DFT-LDA predicts that B4PN3 in Imm2 (remark: doubtful: the cell and its end members may not have kept one structure) has an energy relative to the composition-weighted average of BN and BP in their Fmm2 forms of 295.5 meV atom⁻¹.